Computed values

DFT-r2SCAN predicts that orthorhombic Pb3Zr2TiO9 (space group Amm2) (remark: doubtful) has an electron effective mass of 2.01 m_e.
PBEsol+D3(BJ) gives tetragonal Cs2ClBr (space group P4/mmm) (ε_biax = +3% in the (001) plane, all other strains zero) an electron effective mass of 0.33 m_e.
DFT-PBE gives monoclinic SeSi3O8 (space group C2) (remark: doubtful) an electron effective mass of 8.16 m_e.
SCAN gives PbZnS2 (space group P3m1) an electron effective mass of 0.46 m_e.
DFT-r2SCAN predicts that Ba2H3NO6 (space group P-62m) (on the lattice of Sr2H3NO6) has an electron effective mass of 3.56 m_e.
DFT (LDA) predicts that GeSi3 (space group Cm) (remark: doubtful) has an electron effective mass of 0.27 m_e.
DFT (LDA) gives rhombohedral HfSSe (space group R3m) (remark: doubtful: the gap is so narrow that the bands may be inverted) an electron effective mass of 0.23 m_e.
DFT-PBEsol gives α-silicon nitride (-0.5% axial strain in the [11-20] direction) an electron effective mass of 0.69 m_e. When Si3N4 (amorphous) is measured, the electron mass is 0.5 m_e (film, approximate value).
PBE+D3 gives tetragonal Ga4Al3As6P (space group I-4m2) an electron effective mass of 0.07 m_e.
DFT-PBEsol gives Lu2Si2O7 (space group C2/m) (-1% biaxial strain in the (010) plane) an electron effective mass of 0.46 m_e.
DFT-PBE predicts that tetragonal SnZr2GeO8 (space group P-4m2) has an electron effective mass of 0.28 m_e.
mBJ gives Mg2SnGeO6 (space group R3) an electron effective mass of 0.41 m_e.
DFT-PBEsol gives monoclinic K4AgAuBi2 (space group C2/m) (ε_biax = +1% in the (100) plane, all other strains zero) an electron effective mass of 0.21 m_e.
DFT-PBEsol gives Na6SiWO8 (space group P2) (+1% biaxial strain in the (100) plane, other dimensions held) (remark: doubtful) an electron effective mass of 3.67 m_e.
DFT-PBEsol predicts that tetragonal Pb3ZrSn2O9 (space group P4mm) (fixed Pb3ZrTi2O9 cell) has an electron effective mass of 0.43 m_e.
RPBE predicts that WMoSe2Te2 (space group P3m1) (-1.5% uniaxial strain along [11-20]) (remark: doubtful) has an electron effective mass of 0.55 m_e.